With binary-encounter-Bethe (BEB) theory on G0W0 levels//ωB97X-D3(BJ), we obtain for gaseous InMe(NMe2)2 (name: bis(dimethylamido)(methyl)indium) (remark: not checked against measurements) a peak position of the electron-impact ionization cross section of 74 eV.
Calculations on gaseous InMe2(OtBu) (name: (tert-butoxo)dimethylindium) with G0W0@ωB97X-D3(BJ)//ωB97X-D3(BJ) yield an ionisation energy of occupied level 1, counted from the highest, degenerate levels grouped of 9.2 eV.
Calculations on an O atom (bonded to 1 Hf at 1.98 Å and 1 Zr at 1.99 Å with an angle of 153°; 2.8 Å from the defect's centre; 4.2 Å into the orthorhombic Hf0.5Zr0.5O2 from the electrode's outer plane that the polarization points away from) at N on O's site (1.8 Å into the orthorhombic Hf0.5Zr0.5O2 from the electrode's outer plane that the polarization points away from) in a stack of orthorhombic Hf0.5Zr0.5O2 MIM structure with W(001) electrodes with r²SCAN ΔSCF (remark: atoms' shifts narrowly missed their lab check; one small model of the interface; the shift's zero is unsure by a few tenths of an eV) yield a ΔE_B(O 1s) relative to the mean defect-free o-Hf0.5Zr0.5O2 line at 3–5.5 Å from the metal of -0.95 eV.
Calculations on a Mn substitutional on Ti (MnTi) in rutile titanium(IV) oxide [P42/mnm, #136] (net magnetization 3 μB (q = 0), 4 μB (q = -1)) with HSE06 hybrid DFT (remark: depends on the cell's size) yield a configuration-coordinate difference ΔQ between the q = 0 and q = -1 equilibrium geometries of 2.86 amu^½ Å and a largest shift in atomic position between the relaxed 0 and -1 charge states of 0.17 Å.
Calculations on the Na–vacancy complex (NaCd–VTe) in zinc-blende cadmium(II) telluride [F-43m, #216] (charge -1, atom: Te with 3 Cd at 2.80 Å and 1 Na at 3.04 Å, 3.0 Å from the defect) with PBEsol ΔSCF on r²SCAN geometries (remark: such values missed their lab check, which had only other elements) yield a Te 3d BE shift vs. pristine crystal of -0.60 eV.
With r²SCAN molecular dynamics, we obtain for the recoil ejection of H from the surface of rearranged form of bare monoclinic HfO2(001), then modified (added HCl: 0.9 per nm²) (kick along the outward normal to the H atom, which has 1 H-O bond to the surface and is outermost, 1.06 nm² cell at 0 K, one trajectory after a recoil of 5.566 eV) a displacement of H along the outward surface normal after 1.82 fs of 0.53 Å, a displacement of H along the outward surface normal after 4.69 fs of 1.04 Å, a displacement of H along the outward surface normal after 9.85 fs of 1.54 Å and a displacement of H along the outward surface normal after 17.45 fs of 2.06 Å.
With HSE06 hybrid DFT, we obtain for near-interfacial V_O in an amorphous Al2O3/SiO2 bilayer, both layers amorphous (2-coordinated site (all Si) in a-SiO2, 4.7 Å away from interface 1, E_F at the top of the a-Al2O3 valence band, μ set by molecular O2) (remark: one site in one model; the carrier is trapped on other atoms nearby; its rebonding leaves an atom further out short of a bond; not checked against measurements) a ΔH_f (q = +1) of 4.11 eV.
Calculations on a surface O atom (bonded to Ga, and to W of the adsorbate; 0.6 Å below the adsorbate-free surface's top heavy atom) beside the adsorbed product of the step O-W(NtBu)2(NMe2)* + H2O → O-W(NtBu)2(OH)* + HNMe2 (earlier: W(NtBu)2(NMe2)2 binds at O-H and loses NMe2 as HNMe2) on non-crystalline InGaZnO4 carrying 6.9 OH per nm² of surface (adsorbed at a surface density of 0.86 × 10¹⁴ per cm²) with PBEsol ΔSCF on r²SCAN+rVV10 geometries (remark: its lab check passed, but had no case like this; one small patch, and a learned potential made the glass; the surface is metastable, as it has a lower form; the product may have lower forms) yield an O 1s core-level binding energy (CLBE, from the surface's pre-adsorption vacuum level, aligned to one measured peak) of 535.51 eV and an O 1s BE shift from the substrate signal of 0.87 eV.
Calculations on the Ga–W complex (GaHf–WHf) in ordered Hf0.5Zr0.5O2 [Pc, #7] (polar orthorhombic phase, Hf and Zr in alternate (001) planes, charge 0, spin 1/2, about C1 symmetry, nucleus: Zr with 7 O at 2.06 to 2.27 Å, 3.39 Å from the atom with the most spin) with DD-PBE0 on HSE06 geometries yield a local spin population from Voronoi analysis of 0.007 electrons.
With LC-ωPBE-D3(BJ)/SMD//B3LYP-D4, we obtain for Ge–Si bond cleavage in GeH2F-SiH3 (a cluster model of SiGe) by OH⁻ in aqueous solution (associative pathway, 3 additional explicit waters, etchant concentration 1 mol/L) (remark: this method missed its lab check; the change with temperature is unreliable; ωB97M-V's barriers for Ge and SiGe are far above those from measured etch rates) a base-10 logarithm of the per-bond Eyring rate in s⁻¹ at 80 °C and an etchant concentration of 1 mol L⁻¹ of -3.6.
With PBEsol on r²SCAN geometries, we obtain for a Ca substitutional on Si (CaSi) in tantalum disilicide (TaSi2) [P6222, #180] (chemical potentials bounded by the elemental phases or spontaneous vacancy formation, competing compounds not considered) (remark: not checked against measurements) a solution energy of Ca under Ta-rich conditions, relative to bulk Ca of 2.73 eV and a solution energy of Ca under Si-rich conditions, relative to bulk Ca of 3.60 eV.
Calculations on gaseous Pr(C5H4SiMe3)3 (C5H4SiMe3 has SMILES C[Si](C)(C)c1cc[cH-]c1) (from the crystal with space group Pbca, 8 formula units per primitive cell) with rev-vdW-DF2 yield a total dipole moment of 1.23 D and a mean Pr–C bond distance of 2.806 Å.
With r2SCAN meta-GGA, we obtain for an In atom (bonded to 5 O; 3.74 Å from the defect) at interstitial H (charge -1; as H on metal; nearest metals Zn at 1.6 Å, In at 1.9 Å, In at 2.8 Å, Ga at 3.1 Å and In at 3.4 Å) in amorphous In-Ga-Zn oxide (In:Ga:Zn = 3:2:1) (remark: not checked against measurements; a learned potential made the glass; usually not the lowest form at this charge; includes a lasting rearrangement of the glass; without the cell's charged background, about 0.2 eV higher per unit of positive charge; with the core hole its sign may differ) an initial-state In 1s core-level shift (CLS) from the mean In binding energy in the defect-free film of -0.01 eV and a ΔE_B(In 1s, initial state) with respect to the same site in the defect-free cell of 0.04 eV.
With r²SCAN-D4//ωB97X-D3(BJ), we obtain for the gas-phase protolysis TaH3Cp2 + HI → TaH2Cp2I + H2 (remark: the same calculation in ωB97M-V missed its lab check on transition metals' reaction enthalpies) an enthalpy change of the reaction at 298 K of -95.4 kJ/mol.
With r²SCAN+rVV10, we obtain for one NO molecule in porous organosilica glass (SiCOH) with Me/Si = 2/3 (simulation cell: Si27C18O45H54) (transition state with closest guest–host pair N···H at 2.86 Å, in one cell's bottleneck centred 2.99 Å from the nearest atom of the glass without the guest) (remark: the glass is a bond-switching model; the search can miss sites where the gas takes an electron or reacts; a lower path may be missing; the top is approximate, as no saddle converged) a net charge of the molecule from Bader analysis of 0.00 e, a ratio of the molecule's spin magnetic moment to its gas-phase value of 0.99, a separation of the bonded atoms in the molecule of 1.165 Å, a max. glass-atom displacement of 0.08 Å and a glass strain energy of 0.00 eV.
With RPBE at r²SCAN's lattice, we obtain for the Mn–P complex (MnGa–PN) in α-gallium mononitride (charge +1, Cs but nearly C3v symmetry, local vibrational mode: the 3rd highest of 3, in a phonon gap) (remark: its lab check passed, but had no case like this) a harm. freq. of 423 1/cm.
Calculations on one Si atom on free-standing monolayer h-BN with a four-atom hole (one N and its three neighbours) whose 6 rim atoms each carry one H with r²SCAN+rVV10 (remark: r2SCAN+rVV10 missed the one such barrier measured; the atom probably desorbs more easily than it passes; assumes that the spin changes freely) yield a barrier to cross the sheet from the site where it first adsorbs of 1.28 eV.
With r2SCAN meta-GGA, we obtain for polar Pca2₁ Hf0.75Zr0.25O2 containing Ba on 3.12% of cation sites together with compensating O-site vacancies on 1.56% of O sites (zero stress, one Hf23Zr8BaO63 SQS supercell, coherent switching, oxygen moving across the cation planes, Pbcm pathway) (remark: the same calculation in r2SCAN+rVV10 missed its lab check; real films switch at far lower fields) an intrinsic coercive field for forward switching, from the steepest slope of the energy path of 18.7 MV/cm and an intrinsic coercive field for backward switching, from the steepest slope of the energy path of 17.7 MV/cm.
With HSE06 ΔSCF on r²SCAN geometries, we obtain for an In atom (with a share of the trapped electrons; neighbours O at 2.12, 2.18 and 2.50 Å; nearest metal Zn at 2.68 Å; 3.03 Å from the defect) at an O vacancy holding one H (charge -1; as H on metal; the missing O was bonded to 2 In and 2 Zn; nearest metals Zn at 1.9 Å, In at 2.1 Å, Zn at 2.7 Å, In at 3.0 Å and Ga at 3.2 Å) in amorphous In-Ga-Zn oxide (In:Ga:Zn = 1:1:2) (remark: not checked against measurements; a learned potential made the glass; metals trap two of the electrons, and in HSE06 such forms are almost never as stable as charge +1; without the cell's charged background, about 0.2 eV higher per unit of positive charge) an In 3d BE shift vs. mean In BE of the defect-free film of 0.09 eV.
Calculations on a Ti substitutional on Ge (TiGe) in ordered GeSe0.75S0.25 [P-1, #2] (ordered alloy, Wyckoff position 2i with 1 S and 2 Se neighbors at an average distance of 2.53 Å) with DD-RSH-CAM (remark: this method missed its lab check) yield a highest thermodynamically stable charge state of 1 e and a q_min (lowest stable charge state) of 0.00 e.
With HSE06 on r²SCAN+rVV10 geometries, we obtain for a parallel bilayer of MoSi2N4 in AbBcBbA BcCaCcB stacking (under a vertical pressure of 8 GPa, sites lettered from the bottom, anions in capitals) (remark: not checked against measurements) an average electrostatic potential at the top-layer atoms relative to the bottom-layer atoms of 321.6 mV.
With DD-r²SCAN, we obtain for F on O's site next to a vacancy of Be in wurtzite BeO [P63mc] (in its lowest form at each charge) (remark: the spin is unsure; not checked against measurements) a lowest principal value of the elastic dipole tensor for q = +1, E_F = E_VBM (positive = expansive) of 1.8 eV, a P_2 (principal elastic dipole components ordered P_1 ≤ P_2 ≤ P_3, positive = expansive), q = +1, E_F = E_VBM of 3.8 eV and a maximum principal elastic dipole, charge +1, E_F − E_VBM = 0 (positive for expansion) of 10.1 eV.
With rev-vdW-DF2, we obtain for an ordered monolayer of the thiol C7H8S (R-SH → RS* + ½ H2, R = benzyl) on bare RuAl(110) (3.99 molecules per nm², 2 per cell) (remark: this kind of calculation missed its lab check; r2SCAN+rVV10's magnetism here may be an artefact; such changes were mostly too negative) a WF shift vs. uncoated substrate of -1.10 eV.
Calculations on gaseous GeMe2(iPr) (name: isopropyldimethylgermanium) with CCSD(T)//ωB97X-D3(BJ) (remark: not checked against measurements) yield an IP_vert of 7.14 eV, an adiabatic ionization potential of 6.23 eV, a vertical electron affinity of 0.63 eV, an adiabatic electron affinity (AEA) of 1.36 eV and a vertical electron detachment energy of the anion of 1.86 eV.